Q: What does HSE12s give for C$_2$N$_2$S$_3$ (Pnma, No. 62) (at 2 GPa)?
A: The computed smallest direct gap is 3.832 eV and the hole mass (harmonic mean over directions) is 2.050 m_e.